| Crystal | Space group | System | Functional | Density of states within about 0.2 eV of the Fermi energy [states/eV per atom] |
|---|---|---|---|---|
| TiMoC (11-20) | R3m, no. 160 | 6.0 Å thick layer | HISS | 0.493 |